First-principles data

Hf$_{3}$InN (041) (Cmcm) / GGA-PBEsol / surface energy 2.06 J/m²
Y$_{12}$Ni$_{6}$Tl (111) (Im$\bar{3}$) / r²SCAN / surface energy 1.15 J/m²
Tb$_{2}$PdAg (331) (Fm$\bar{3}$m) / r²SCAN / surface energy 1.12 J/m²
Sc$_{2}$Pt (210) (Pnma) / r²SCAN / surface energy 1.49 J/m²
PtBiSb (100) (P2$_{1}$3) / RPBE / surface energy 0.43 J/m²
PbCu$_{2}$HgSeS$_{3}$ (20$\bar{1}$) (Cm) / r²SCAN / surface energy 0.27 J/m²
Zr6AlN (R-3), (21-31) surface / r²SCAN / surface energy 1.81 J/m²
BaZnSbF (101) (P4/nmm) / r²SCAN+rVV10 / surface energy 0.63 J/m²